Simulation summary

a regular O atom near the interface of amorphous Al2O3 on amorphous InGaZnO4, 1.4 Å into the amorphous Al2O3 from interface 2, total charge +1, reaction: among the atoms of O-H, a step that breaks In-O, In-O, In-O, Zn-O, O-Al, O-H, Al-O and Al-O and forms In-O, In-O, In-O, O-Al, O-Al and O-H by DFT-HSE06 (remark: one path at one site in one model; a more direct path may be much lower; may include a change elsewhere in the stack; the products have a lower arrangement; not checked against measurements) → reverse barrier 1.07 eV